First-principles data

Crystal & Space group & System & Method & Remark & Result \\
\hline
NbIrSi & Pnma & r2SCAN structure, axes b < a < c & LAK + Boltzmann transport with a constant mean free path & the same calculation in r2SCAN missed its lab check; a component's sign depends on the scattering that is assumed & low-field ordinary Hall constant at 295 K for a field applied along the a direction (positive if hole-like) 0.468 ×10⁻¹⁰ m³/C; ordinary Hall coefficient for B ∥ b and ω$_{cτ}$ ≪ 1 at 295 K (R$_H$ < 0 for electrons) -0.495 ×10⁻¹⁰ m³/C; ordinary part of the weak-field Hall coefficient at 295 K for H//c (R$_H$ < 0 if electron-like) -11.2 ×10⁻¹⁰ m³/C; ordinary R$_H$ at 295 K (low-field limit, directional average, negative if electron-like) -3.74 ×10⁻¹⁰ m³/C \\
La$_5$Pb$_3$As & P6$_3$/mcm & r2SCAN structure & LAK + Boltzmann transport with a constant relaxation time & the same calculation in r2SCAN missed its lab check on Hall coefficients for a constant mean free path; its Fermi surface is small, so slight doping could change this greatly; the mean Hall coefficient's sign depends on the scattering that is assumed & low-field ordinary Hall constant at 295 K for a field applied along the a direction (positive if hole-like) 269 ×10⁻¹⁰ m³/C; ordinary part of the weak-field Hall coefficient at 295 K for H//c (R$_H$ < 0 if electron-like) -241 ×10⁻¹⁰ m³/C; ordinary R$_H$ at 295 K (low-field limit, directional average, negative if electron-like) 98.6 ×10⁻¹⁰ m³/C \\